## magnesium monoxide [Fm$\bar{3}$m, #225], titanium-for-magnesium substitution paired with a boron-for-magnesium substitution (Ti$_{Mg}$–B$_{Mg}$), charge state +2, C1 symmetry, close to Cs
RPBE at r²SCAN's lattice results
⟨d(B–O)⟩ over 3 O neighbors of the defect B: 1.416 Å